{"compound": "HgCdS2", "space_group": "P3m1, #156", "system": "temperature: 300, grain: 20", "method": "Boltzmann equation in PET-MAD, on a structure that the potential relaxed and DFT didn't", "κ_l,avg (grain size 20 nm, 300 K, MLIP-BTE) [W/mK]": 0.91}
{"compound": "YCuSe2", "space_group": "R-3m", "system": "temperature: 300, grain: 20", "method": "Boltzmann equation in PET-MAD, on a structure that the potential relaxed and DFT didn't", "κ_l,avg (grain size 20 nm, 300 K, MLIP-BTE) [W/mK]": 1.17}